Relaxed structures from a DFT study of Ni substituting for Si at the Σ5 (310)[001] symmetric tilt grain boundary in fluorite CoSi2

They can include metastable forms and reference structures, such as a clean host or a free molecule. Learned potentials proposed many of the starting structures, and made any amorphous part.

A periodic cell (Co58NiSi115, net moment 1 μB), relaxed in r2SCAN with the first 30 atoms held:
174
Lattice="10.6311 0 0 0 8.4046 0 0 0 24.8159" pbc="T T T"
Co 2.725 0.786 0.029
Si 3.656 7.072 0.006
Co 8.019 0.847 0.064
Si 0.061 6.964 0.959
Si 1.296 2.67 1.147
Si 9.299 2.707 1.142
Si 6.72 2.503 1.173
Si 3.938 2.69 1.153
Co 5.468 6.508 1.215
Co 7.831 4.404 1.833
Si 4.041 0.046 1.969
Si 6.635 0.032 1.978
Si 9.235 0.237 1.963
Si 1.421 0.259 1.953
Co 2.629 4.325 1.968
Co 8.079 4.057 22.852
Si 1.355 8.123 22.975
Si 9.35 8.109 22.986
Si 1.401 2.174 23.518
Si 9.254 2.189 23.509
Co 5.449 6.568 23.541
Si 6.733 2.352 23.583
Si 3.936 2.537 23.591
Co 0.077 6.292 23.7
Co 10.608 3.738 24.37
Si 6.377 4.64 24.621
Co 4.04 4.792 24.641
Si 8.87 5.306 24.746
Si 1.798 5.151 24.792
Si 7.248 7.15 24.793
Co 5.314 1.776 2.72
Co 10.606 1.854 2.806
Si 1.361 5.997 2.811
Si 9.255 6.002 2.774
Si 3.977 5.969 2.877
Si 6.675 6.006 3.005
Si 9.232 3.531 3.614
Co 2.656 7.723 3.63
Si 1.343 3.51 3.663
Si 3.986 3.473 3.667
Si 6.61 3.484 3.653
Co 8.001 7.728 3.67
Co 10.599 5.197 4.433
Si 1.319 0.993 4.493
Si 4.001 0.983 4.498
Si 6.62 0.976 4.505
Si 9.305 1.008 4.511
Co 5.302 5.148 4.567
Co 2.672 2.649 5.344
Co 7.938 2.667 5.319
Si 1.318 6.872 5.312
Si 3.981 6.869 5.336
Si 9.305 6.878 5.343
Si 6.633 6.877 5.367
Si 1.329 4.364 6.124
Si 9.274 4.36 6.129
Co 5.305 0.147 6.204
Co 10.629 0.151 6.179
Si 3.978 4.316 6.225
Si 6.631 4.327 6.231
Si 1.338 1.825 7.02
Si 9.272 1.83 7.015
Co 2.647 6.035 7.003
Co 7.968 6.039 7.015
Si 3.974 1.821 7.081
Si 6.641 1.823 7.063
Co 10.622 3.531 7.783
Si 1.346 7.728 7.821
Si 9.269 7.738 7.829
Si 3.995 7.682 7.89
Si 6.618 7.688 7.902
Co 5.31 3.502 7.959
Si 1.263 5.261 8.639
Si 9.356 5.264 8.645
Si 3.898 5.154 8.697
Si 6.717 5.155 8.7
Co 2.637 0.948 8.774
Co 7.967 0.962 8.774
Si 1.292 2.663 9.462
Si 9.324 2.669 9.461
Si 3.893 2.755 9.615
Si 6.717 2.776 9.645
Co 5.306 6.727 9.625
Co 10.626 7.078 9.552
Si 3.991 0.03 10.373
Si 6.617 0.031 10.372
Co 2.426 4.39 10.359
Co 8.193 4.399 10.363
Si 1.321 0.319 10.594
Si 9.293 0.324 10.591
Co 5.3 1.772 11.1
Si 1.413 6.278 11.094
Si 9.209 6.282 11.095
Si 3.918 5.882 11.18
Si 6.698 5.88 11.182
Co 10.624 2.146 11.306
Co -0.001 4.75 11.898
Ni 4.002 3.604 12.224
Co 6.62 3.586 12.228
Si 3.538 1.312 12.391
Si 7.073 1.318 12.389
Si 1.728 3.287 12.376
Si 8.894 3.292 12.365
Co 2.696 7.609 12.44
Co 7.921 7.621 12.434
Si 10.621 1.439 13.368
Si 1.303 5.756 13.541
Si 9.325 5.763 13.541
Co 5.3 1.798 13.631
Si 3.929 5.723 13.565
Si 6.693 5.715 13.559
Co 2.619 4.06 14.364
Co 8.013 4.071 14.36
Si 1.429 8.182 14.351
Si 9.193 8.184 14.35
Si 4.026 8.327 14.374
Si 6.596 8.333 14.376
Co 5.315 6.584 15.122
Si 1.345 2.394 15.227
Si 9.281 2.402 15.229
Co 0 6.599 15.204
Si 3.955 2.425 15.32
Si 6.673 2.436 15.297
Co 2.653 0.678 16.055
Co 7.973 0.685 16.055
Si 1.334 4.901 16.061
Si 3.983 4.915 16.066
Si 6.652 4.919 16.07
Si 9.296 4.904 16.059
Co 0.001 3.207 16.884
Co 5.319 3.255 16.942
Si 1.327 7.412 16.904
Si 4.012 7.416 16.897
Si 6.621 7.419 16.887
Si 9.309 7.419 16.909
Si 1.336 1.531 17.742
Si 3.995 1.538 17.745
Si 9.298 1.534 17.743
Co 2.673 5.751 17.743
Co 7.962 5.758 17.744
Si 6.641 1.543 17.751
Si 1.344 4.05 18.558
Si 3.986 4.072 18.616
Si 6.644 4.082 18.609
Si 9.284 4.051 18.552
Co 0.01 8.263 18.578
Co 5.32 8.257 18.6
Co 2.664 2.364 19.424
Co 7.966 2.382 19.433
Si 1.342 6.58 19.432
Si 9.305 6.584 19.421
Si 3.989 6.582 19.466
Si 6.659 6.591 19.463
Si 1.358 0.671 20.248
Si 9.303 0.7 20.225
Co 10.617 4.872 20.219
Si 4.011 0.713 20.296
Si 6.634 0.713 20.281
Co 5.313 4.893 20.325
Si 1.282 3.156 21.061
Si 3.925 3.244 21.106
Si 6.692 3.245 21.119
Si 9.327 3.173 21.086
Co 2.671 7.442 21.175
Co 8.027 7.467 21.157
Si 1.322 5.745 21.851
Si 6.729 5.71 21.895
Si 9.331 5.727 21.914
Co -0.001 1.366 21.96
Co 5.315 1.626 22.034
Si 3.961 5.663 22.052
Co 2.458 4.039 22.774
Si 4.029 8.316 22.782
Si 6.658 8.318 22.752

A periodic cell (Co58NiSi115), relaxed in r2SCAN with the first 30 atoms held:
174
Lattice="10.6311 0 0 0 8.4046 0 0 0 24.8159" pbc="T T T"
Co 2.725 0.786 0.029
Si 3.656 7.072 0.006
Co 8.019 0.847 0.064
Si 0.061 6.964 0.959
Si 1.296 2.67 1.147
Si 9.299 2.707 1.142
Si 6.72 2.503 1.173
Si 3.938 2.69 1.153
Co 5.468 6.508 1.215
Co 7.831 4.404 1.833
Si 4.041 0.046 1.969
Si 6.635 0.032 1.978
Si 9.235 0.237 1.963
Si 1.421 0.259 1.953
Co 2.629 4.325 1.968
Co 8.079 4.057 22.852
Si 1.355 8.123 22.975
Si 9.35 8.109 22.986
Si 1.401 2.174 23.518
Si 9.254 2.189 23.509
Co 5.449 6.568 23.541
Si 6.733 2.352 23.583
Si 3.936 2.537 23.591
Co 0.077 6.292 23.7
Co 10.608 3.738 24.37
Si 6.377 4.64 24.621
Co 4.04 4.792 24.641
Si 8.87 5.306 24.746
Si 1.798 5.151 24.792
Si 7.248 7.15 24.793
Co 5.314 1.777 2.721
Co 10.605 1.855 2.803
Si 1.356 5.995 2.818
Si 9.257 6.003 2.777
Si 3.97 5.974 2.873
Si 6.677 6.008 3.002
Si 9.237 3.536 3.614
Co 2.65 7.721 3.636
Si 1.334 3.515 3.661
Si 3.981 3.475 3.665
Si 6.611 3.487 3.653
Co 8.001 7.729 3.669
Co 10.594 5.198 4.444
Si 1.31 0.992 4.494
Si 3.993 0.986 4.491
Si 6.623 0.982 4.502
Si 9.304 1.01 4.508
Co 5.297 5.154 4.554
Co 2.655 2.655 5.335
Co 7.951 2.671 5.317
Si 1.313 6.87 5.33
Si 3.966 6.862 5.345
Si 9.296 6.876 5.35
Si 6.626 6.883 5.358
Si 1.319 4.367 6.142
Co 5.299 0.149 6.193
Co 10.617 0.151 6.174
Si 3.963 4.33 6.206
Si 6.644 4.34 6.206
Si 9.28 4.366 6.157
Si 1.312 1.831 7.011
Si 3.966 1.821 7.041
Si 6.64 1.828 7.048
Si 9.281 1.845 7.027
Co 2.635 6.027 7.035
Co 7.948 6.053 7.019
Co 0.009 3.545 7.823
Si 1.304 7.707 7.846
Si 9.257 7.751 7.847
Co 5.324 3.521 7.891
Si 3.977 7.697 7.869
Si 6.606 7.709 7.901
Co 2.602 0.953 8.726
Si 3.948 5.164 8.7
Si 6.669 5.187 8.703
Si 9.316 5.233 8.652
Co 7.947 0.99 8.772
Si 1.316 5.24 8.788
Si 3.923 2.683 9.448
Si 1.292 2.662 9.507
Si 9.313 2.688 9.48
Co 10.553 6.989 9.516
Si 6.647 2.758 9.639
Co 5.271 6.819 9.637
Si 3.95 0.137 10.351
Si 6.58 0.119 10.379
Co 2.64 4.257 10.426
Co 8.117 4.386 10.361
Si 1.295 0.212 10.534
Si 9.262 0.277 10.557
Co 5.169 1.875 11.143
Si 3.768 6.109 11.146
Ni 1.43 6.301 11.11
Si 9.18 6.264 11.113
Si 6.646 5.894 11.183
Co 10.579 2.067 11.285
Co 10.509 4.641 11.879
Co 6.576 3.641 12.24
Si 4.255 3.805 12.219
Si 1.695 3.21 12.314
Si 3.384 1.303 12.422
Si 6.962 1.366 12.421
Si 8.825 3.238 12.353
Co 7.856 7.65 12.436
Co 2.695 7.612 12.615
Si 10.584 1.423 13.368
Si 1.318 5.683 13.417
Si 9.328 5.715 13.532
Co 5.163 1.936 13.637
Si 6.686 5.721 13.561
Si 3.903 5.898 13.602
Co 2.802 3.96 14.231
Si 9.201 8.137 14.346
Co 7.985 4.07 14.37
Si 1.411 8.163 14.412
Si 4.015 8.38 14.413
Si 6.583 8.358 14.376
Co 5.324 6.618 15.148
Si 1.372 2.385 15.197
Si 9.267 2.402 15.214
Co 0.026 6.531 15.172
Si 6.66 2.426 15.296
Si 3.951 2.388 15.43
Co 7.977 0.676 16.038
Si 1.398 4.866 15.976
Co 2.639 0.677 16.112
Si 4.015 4.911 16.054
Si 6.651 4.928 16.081
Si 9.289 4.887 16.053
Co 0.028 3.209 16.838
Si 1.32 7.383 16.896
Si 4.011 7.418 16.917
Si 6.639 7.417 16.909
Si 9.324 7.405 16.88
Co 5.333 3.255 16.973
Si 9.31 1.534 17.724
Co 2.678 5.727 17.714
Co 7.978 5.753 17.747
Si 1.323 1.535 17.759
Si 4.004 1.532 17.793
Si 6.656 1.534 17.751
Si 1.342 4.045 18.545
Si 9.308 4.038 18.534
Si 3.987 4.068 18.629
Si 6.661 4.086 18.622
Co 0.008 8.252 18.565
Co 5.329 8.252 18.611
Co 2.657 2.365 19.437
Co 7.982 2.377 19.427
Si 1.351 6.57 19.419
Si 9.311 6.58 19.422
Si 3.986 6.574 19.459
Si 6.669 6.585 19.467
Si 1.352 0.661 20.247
Si 9.311 0.693 20.221
Co 10.621 4.868 20.214
Si 4.012 0.71 20.304
Si 6.644 0.714 20.284
Co 5.316 4.893 20.331
Si 1.279 3.156 21.068
Si 3.927 3.243 21.112
Si 6.698 3.241 21.116
Si 9.332 3.171 21.085
Co 2.673 7.435 21.171
Co 8.033 7.465 21.159
Si 1.32 5.743 21.848
Si 6.734 5.709 21.899
Si 9.335 5.723 21.912
Co -0.001 1.365 21.96
Co 5.317 1.625 22.036
Si 3.961 5.659 22.056
Co 2.457 4.04 22.777
Si 4.029 8.314 22.782
Si 6.66 8.317 22.752

A slab (Co58NiSi115, net moment 0.8 μB), relaxed in r2SCAN with the first 30 atoms held:
174
Lattice="10.6311 0 0 0 8.4046 0 0 0 37.41" pbc="T T F"
Co 8.067 4.074 16.045
Si 1.344 8.139 16.164
Si 9.346 8.125 16.172
Si 1.404 2.187 16.713
Si 9.239 2.201 16.705
Co 5.44 6.574 16.734
Si 6.723 2.365 16.77
Si 3.931 2.54 16.78
Co 0.066 6.302 16.896
Co 10.599 3.744 17.556
Si 6.369 4.648 17.812
Co 4.032 4.795 17.834
Si 8.862 5.316 17.937
Co 2.718 0.79 18.036
Si 1.79 5.16 17.973
Si 3.649 7.077 18.015
Si 7.239 7.159 17.986
Co 8.003 0.861 18.071
Si 0.05 6.97 18.975
Si 9.291 2.719 19.149
Si 6.713 2.516 19.182
Si 1.285 2.681 19.154
Si 3.923 2.696 19.159
Co 5.461 6.512 19.225
Co 7.825 4.416 19.842
Si 6.624 0.042 19.986
Si 4.031 0.055 19.976
Si 9.226 0.244 19.969
Si 1.411 0.268 19.961
Co 2.617 4.339 19.97
Si 10.623 1.451 6.503
Co 5.287 1.533 6.809
Si 9.371 5.75 6.824
Si 1.226 5.724 6.863
Si 3.936 5.68 6.882
Co 2.613 4.083 7.545
Co 7.977 4.1 7.561
Si 1.392 8.197 7.587
Si 9.22 8.179 7.566
Si 3.965 8.306 7.597
Si 6.633 8.349 7.655
Co 5.323 6.604 8.299
Si 1.301 2.383 8.418
Si 3.968 2.435 8.4
Si 6.642 2.422 8.401
Si 9.284 2.43 8.397
Co -0.001 6.637 8.54
Si 3.979 4.898 9.248
Si 6.645 4.932 9.205
Si 9.268 4.924 9.246
Co 2.662 0.712 9.265
Co 7.988 0.727 9.275
Si 1.341 4.91 9.271
Co 5.308 3.253 10.104
Co 10.616 3.251 10.077
Si 4.024 7.426 10.056
Si 6.633 7.428 10.065
Si 1.349 7.46 10.143
Si 9.289 7.467 10.154
Si 1.318 1.562 10.93
Si 3.994 1.557 10.922
Si 6.642 1.575 10.928
Si 9.314 1.562 10.945
Co 2.695 5.77 10.935
Co 7.941 5.765 10.937
Si 1.345 4.071 11.759
Si 3.99 4.078 11.796
Si 6.628 4.087 11.775
Si 9.277 4.071 11.752
Co 0.015 8.284 11.821
Co 5.321 8.269 11.762
Co 2.665 2.381 12.606
Co 7.961 2.402 12.62
Si 1.354 6.593 12.634
Si 9.294 6.6 12.62
Si 3.992 6.599 12.668
Si 6.652 6.604 12.656
Si 9.287 0.722 13.433
Co 10.615 4.896 13.412
Si 1.37 0.693 13.461
Si 4.014 0.725 13.472
Si 6.625 0.729 13.463
Co 5.31 4.906 13.507
Si 1.278 3.176 14.248
Si 9.322 3.198 14.279
Si 3.928 3.255 14.292
Si 6.683 3.259 14.304
Co 8.012 7.484 14.347
Co 2.679 7.458 14.373
Si 6.72 5.722 15.085
Si 9.321 5.747 15.105
Si 1.323 5.762 15.053
Co 10.624 1.396 15.156
Co 5.31 1.634 15.222
Si 3.959 5.67 15.24
Si 6.65 8.329 15.946
Co 2.46 4.047 15.96
Si 4.025 8.332 15.982
Co 5.302 1.788 20.726
Co 10.599 1.864 20.807
Si 1.347 6.006 20.828
Si 9.248 6.014 20.792
Si 3.96 5.981 20.881
Si 6.672 6.018 21.013
Si 9.233 3.546 21.615
Co 2.644 7.73 21.643
Si 1.323 3.528 21.667
Si 3.971 3.485 21.673
Si 6.601 3.496 21.656
Co 7.991 7.738 21.682
Si 1.304 1.002 22.498
Si 3.978 1 22.497
Si 6.61 0.988 22.509
Si 9.302 1.015 22.512
Co 10.589 5.208 22.456
Co 5.291 5.162 22.565
Co 7.946 2.679 23.307
Si 1.308 6.878 23.336
Si 3.958 6.871 23.348
Co 2.64 2.671 23.35
Si 6.623 6.889 23.375
Si 9.293 6.889 23.366
Co 5.279 0.156 24.201
Co 10.621 0.163 24.186
Si 3.963 4.334 24.218
Si 6.647 4.346 24.21
Si 1.293 4.373 24.167
Si 9.274 4.365 24.157
Si 3.963 1.836 25.038
Si 6.637 1.829 25.019
Si 9.264 1.845 25.019
Si 1.297 1.851 25.016
Co 2.629 6.041 25.043
Co 7.957 6.045 25.038
Co 5.348 3.509 25.897
Co 10.589 3.544 25.856
Si 1.32 7.742 25.855
Si 3.95 7.731 25.88
Si 6.612 7.705 25.884
Si 9.26 7.754 25.861
Co 7.928 1.008 26.735
Si 1.303 5.222 26.73
Si 3.942 5.168 26.684
Si 6.691 5.159 26.732
Si 9.281 5.217 26.702
Co 2.595 1.028 26.76
Si 1.228 2.723 27.499
Si 4.013 2.672 27.458
Si 9.278 2.67 27.52
Co 10.614 6.943 27.508
Co 5.278 6.797 27.561
Si 6.609 2.692 27.694
Si 6.597 0.098 28.345
Si 3.959 0.068 28.355
Si 1.152 0.2 28.443
Co 2.677 4.292 28.396
Si 9.214 0.215 28.498
Co 8.075 4.365 28.45
Si 9.297 6.185 29.092
Co 5.168 1.704 29.249
Si 6.454 5.844 29.218
Si 3.826 6.064 29.181
Ni 2.606 1.867 29.258
Co 10.566 1.99 29.298
Si 1.202 5.964 29.296
Si 4.231 3.629 29.884
Co 2.571 7.748 29.939
Si 8.675 2.898 30.144
Si 1.386 3.559 30.108
Co 7.773 7.565 30.058
Co 6.478 3.539 30.18
Co 10.105 4.551 30.333
Si 6.908 1.206 30.593
Si 7.973 5.235 30.944

A slab (Co58NiSi115, net moment 1.7 μB), relaxed in r2SCAN with the first 30 atoms held:
174
Lattice="10.6311 0 0 0 8.4046 0 0 0 37.41" pbc="T T F"
Co 8.067 4.074 16.045
Si 1.344 8.139 16.164
Si 9.346 8.125 16.172
Si 1.404 2.187 16.713
Si 9.239 2.201 16.705
Co 5.44 6.574 16.734
Si 6.723 2.365 16.77
Si 3.931 2.54 16.78
Co 0.066 6.302 16.896
Co 10.599 3.744 17.556
Si 6.369 4.648 17.812
Co 4.032 4.795 17.834
Si 8.862 5.316 17.937
Co 2.718 0.79 18.036
Si 1.79 5.16 17.973
Si 3.649 7.077 18.015
Si 7.239 7.159 17.986
Co 8.003 0.861 18.071
Si 0.05 6.97 18.975
Si 9.291 2.719 19.149
Si 6.713 2.516 19.182
Si 1.285 2.681 19.154
Si 3.923 2.696 19.159
Co 5.461 6.512 19.225
Co 7.825 4.416 19.842
Si 6.624 0.042 19.986
Si 4.031 0.055 19.976
Si 9.226 0.244 19.969
Si 1.411 0.268 19.961
Co 2.617 4.339 19.97
Si 9.422 5.723 6.739
Co 5.292 1.638 6.835
Si 1.223 5.722 6.801
Si 4.297 5.51 6.871
Si 9.03 8.015 7.342
Si 1.586 8.024 7.387
Co 2.701 4.201 7.503
Co 7.893 4.261 7.548
Si 6.649 0.027 7.625
Si 4.008 8.363 7.594
Ni 10.605 0.933 8.272
Si 1.458 2.575 8.276
Si 9.128 2.64 8.3
Co 5.373 6.691 8.324
Si 3.942 2.458 8.416
Si 6.659 2.478 8.403
Co 10.617 6.719 8.558
Co 2.517 0.712 9.228
Co 8.145 0.757 9.23
Si 1.341 4.955 9.239
Si 9.273 4.984 9.237
Si 4.002 4.949 9.268
Si 6.609 4.971 9.27
Co 10.617 3.165 9.961
Si 3.988 7.461 10.049
Co 5.301 3.242 10.109
Si 6.695 7.488 10.068
Si 1.337 7.441 10.194
Si 9.293 7.457 10.209
Si 3.951 1.553 10.89
Si 6.681 1.573 10.892
Co 2.686 5.763 10.929
Si 1.313 1.556 10.977
Si 9.327 1.559 11.01
Co 7.952 5.766 10.951
Si 1.331 4.054 11.716
Si 9.293 4.051 11.711
Co 5.321 8.296 11.723
Si 3.986 4.076 11.798
Si 6.628 4.09 11.786
Co 0.013 8.276 11.882
Co 2.662 2.382 12.605
Co 7.958 2.404 12.62
Si 9.289 6.59 12.647
Si 1.365 6.579 12.652
Si 3.994 6.613 12.655
Si 6.642 6.617 12.653
Co 10.615 4.87 13.38
Si 1.387 0.691 13.493
Si 4.016 0.723 13.463
Si 6.62 0.73 13.456
Si 9.267 0.723 13.475
Co 5.304 4.916 13.504
Si 1.282 3.175 14.252
Si 9.318 3.198 14.28
Si 3.928 3.255 14.29
Si 6.677 3.262 14.303
Co 2.688 7.45 14.38
Co 7.998 7.476 14.354
Si 1.313 5.749 15.047
Si 6.719 5.717 15.086
Si 9.328 5.735 15.1
Co 10.626 1.402 15.162
Co 5.309 1.635 15.22
Si 3.956 5.667 15.247
Si 6.645 8.332 15.949
Co 2.46 4.047 15.962
Si 4.027 8.334 15.985
Co 5.304 1.787 20.725
Co 10.595 1.866 20.807
Si 1.343 6.004 20.832
Si 9.252 6.011 20.798
Si 3.96 5.982 20.881
Si 6.673 6.019 21.014
Si 9.229 3.546 21.624
Co 2.646 7.728 21.644
Si 1.321 3.53 21.663
Si 3.978 3.489 21.665
Si 6.601 3.497 21.659
Co 7.99 7.737 21.681
Si 1.309 1.005 22.491
Si 3.985 0.998 22.503
Si 6.614 0.993 22.511
Si 9.291 1.024 22.508
Co 10.588 5.203 22.468
Co 5.29 5.163 22.565
Co 2.651 2.677 23.328
Co 7.937 2.69 23.322
Si 1.319 6.87 23.339
Si 3.961 6.874 23.354
Si 6.623 6.886 23.379
Si 9.28 6.878 23.367
Co 5.294 0.155 24.202
Co 10.617 0.16 24.159
Si 3.959 4.335 24.22
Si 6.621 4.341 24.231
Si 1.303 4.363 24.171
Si 9.282 4.357 24.18
Si 1.31 1.843 24.989
Si 9.273 1.843 25.01
Si 3.982 1.857 25.027
Si 6.615 1.854 25.036
Co 7.934 6.032 25.048
Co 2.648 6.025 25.055
Si 1.357 7.763 25.808
Si 9.239 7.757 25.817
Co 5.295 3.548 25.936
Co 10.622 3.508 25.879
Si 3.974 7.72 25.892
Si 6.587 7.699 25.916
Co 2.644 1.032 26.689
Co 7.926 0.999 26.708
Si 1.308 5.205 26.722
Si 9.295 5.204 26.677
Si 3.903 5.183 26.776
Si 6.67 5.194 26.771
Co 10.626 6.972 27.404
Si 9.303 2.638 27.535
Si 1.286 2.66 27.563
Si 3.955 2.695 27.564
Si 6.65 2.716 27.611
Co 5.243 6.834 27.667
Si 1.266 0.211 28.345
Si 6.637 0.119 28.397
Si 3.932 0.202 28.386
Si 9.239 0.172 28.419
Co 8.121 4.363 28.449
Co 2.524 4.35 28.566
Si 9.394 6.152 29.03
Si 1.229 6.143 29.167
Co 5.305 1.802 29.27
Co 10.579 1.846 29.3
Si 6.543 5.894 29.252
Si 3.79 6.162 29.255
Si 4.199 3.629 29.944
Co 10.581 4.327 30.049
Co 2.516 7.828 30.049
Si 8.759 2.902 30.141
Co 7.923 7.54 30.076
Si 1.772 2.871 30.151
Co 6.561 3.64 30.224
Si 6.991 1.158 30.643
Si 3.637 1.241 30.692
Si 8.255 5.232 30.915

A slab (Co58NiSi115, net moment 0.5 μB), relaxed in r2SCAN with the first 30 atoms held:
174
Lattice="10.6311 0 0 0 8.4046 0 0 0 37.41" pbc="T T F"
Co 8.067 4.074 16.045
Si 1.344 8.139 16.164
Si 9.346 8.125 16.172
Si 1.404 2.187 16.713
Si 9.239 2.201 16.705
Co 5.44 6.574 16.734
Si 6.723 2.365 16.77
Si 3.931 2.54 16.78
Co 0.066 6.302 16.896
Co 10.599 3.744 17.556
Si 6.369 4.648 17.812
Co 4.032 4.795 17.834
Si 8.862 5.316 17.937
Co 2.718 0.79 18.036
Si 1.79 5.16 17.973
Si 3.649 7.077 18.015
Si 7.239 7.159 17.986
Co 8.003 0.861 18.071
Si 0.05 6.97 18.975
Si 9.291 2.719 19.149
Si 6.713 2.516 19.182
Si 1.285 2.681 19.154
Si 3.923 2.696 19.159
Co 5.461 6.512 19.225
Co 7.825 4.416 19.842
Si 6.624 0.042 19.986
Si 4.031 0.055 19.976
Si 9.226 0.244 19.969
Si 1.411 0.268 19.961
Co 2.617 4.339 19.97
Si 10.623 1.451 6.503
Co 5.286 1.533 6.808
Si 9.371 5.75 6.824
Si 1.226 5.724 6.863
Si 3.935 5.681 6.882
Co 2.613 4.083 7.545
Co 7.977 4.1 7.561
Si 1.392 8.197 7.587
Si 9.22 8.179 7.566
Si 3.965 8.306 7.597
Si 6.633 8.349 7.654
Co 5.323 6.604 8.299
Si 1.3 2.383 8.418
Si 3.968 2.435 8.399
Si 6.642 2.421 8.401
Si 9.284 2.43 8.398
Co -0.001 6.636 8.54
Si 3.979 4.898 9.248
Si 6.645 4.931 9.205
Si 9.268 4.924 9.246
Co 2.662 0.712 9.265
Co 7.988 0.727 9.274
Si 1.341 4.91 9.271
Co 5.308 3.253 10.104
Co 10.616 3.25 10.077
Si 4.024 7.426 10.056
Si 6.633 7.428 10.064
Si 1.349 7.46 10.143
Si 9.289 7.467 10.154
Si 1.318 1.561 10.93
Si 3.993 1.557 10.922
Si 6.641 1.575 10.928
Si 9.313 1.562 10.945
Co 2.695 5.77 10.935
Co 7.941 5.765 10.936
Si 1.345 4.071 11.759
Si 3.99 4.077 11.795
Si 6.628 4.087 11.775
Si 9.277 4.07 11.752
Co 0.015 8.284 11.82
Co 5.321 8.269 11.762
Co 2.665 2.381 12.606
Co 7.961 2.401 12.62
Si 1.354 6.592 12.634
Si 9.294 6.599 12.62
Si 3.992 6.599 12.668
Si 6.652 6.604 12.656
Si 9.287 0.722 13.434
Co 10.615 4.896 13.412
Si 1.37 0.692 13.461
Si 4.013 0.725 13.472
Si 6.625 0.729 13.463
Co 5.31 4.905 13.506
Si 1.278 3.175 14.248
Si 9.322 3.198 14.279
Si 3.928 3.255 14.291
Si 6.682 3.259 14.304
Co 8.011 7.484 14.347
Co 2.678 7.458 14.373
Si 6.72 5.721 15.085
Si 9.32 5.747 15.105
Si 1.323 5.762 15.054
Co 10.624 1.396 15.156
Co 5.31 1.634 15.223
Si 3.96 5.67 15.24
Si 6.65 8.329 15.946
Co 2.46 4.046 15.96
Si 4.025 8.331 15.982
Co 5.303 1.788 20.723
Co 10.597 1.864 20.806
Si 1.345 6.006 20.826
Si 9.248 6.013 20.797
Si 3.964 5.98 20.882
Si 6.664 6.014 21.018
Si 9.234 3.549 21.616
Co 2.645 7.723 21.644
Si 1.317 3.533 21.659
Si 3.973 3.489 21.667
Si 6.599 3.5 21.656
Co 7.989 7.735 21.69
Si 1.307 0.998 22.491
Si 3.969 1.005 22.492
Si 6.611 0.994 22.501
Si 9.307 1.013 22.511
Co 10.592 5.209 22.46
Co 5.283 5.159 22.578
Co 2.635 2.679 23.328
Co 7.948 2.695 23.314
Si 1.319 6.871 23.351
Si 3.945 6.864 23.361
Si 6.622 6.882 23.38
Si 9.294 6.88 23.374
Co 0.014 0.154 24.185
Co 5.262 0.159 24.184
Si 6.614 4.34 24.234
Si 1.307 4.381 24.173
Si 3.931 4.353 24.232
Si 9.305 4.359 24.179
Si 3.94 1.845 25.034
Si 1.317 1.85 25.014
Si 6.585 1.854 24.978
Si 9.326 1.866 24.965
Co 7.955 6.013 25.049
Co 2.623 6.051 25.088
Si 6.587 7.681 25.842
Si 9.315 7.692 25.843
Co 0.029 3.541 25.891
Co 5.248 3.524 25.922
Si 1.328 7.78 25.916
Si 3.933 7.758 25.887
Co 7.959 0.969 26.563
Si 6.633 5.186 26.732
Si 9.285 5.195 26.724
Co 2.612 1.1 26.777
Si 1.353 5.188 26.797
Si 3.918 5.191 26.797
Si 9.252 2.662 27.416
Si 6.663 2.664 27.454
Co 0.009 6.894 27.557
Co 5.256 6.883 27.574
Si 1.23 2.692 27.665
Si 4.04 2.697 27.675
Si 6.697 0.137 28.238
Si 9.255 0.127 28.317
Si 3.951 0.257 28.331
Co 7.982 4.285 28.38
Si 1.194 0.308 28.539
Co 2.65 4.304 28.692
Si 6.588 5.981 29.176
Si 9.323 6.054 29.195
Si 1.35 6.176 29.22
Co 10.226 1.942 29.273
Si 3.893 6.107 29.299
Co 5.707 1.832 29.36
Si 7.985 2.345 29.934
Si 0.861 3.711 29.933
Si 4.34 3.525 30.033
Co 7.896 7.744 29.961
Ni 5.276 7.787 29.969
Co 2.695 7.863 29.997
Co 6.57 4.067 30.422
Co 9.343 4.12 30.453
Si 3.994 1.118 30.761
Si 7.909 5.779 31.191
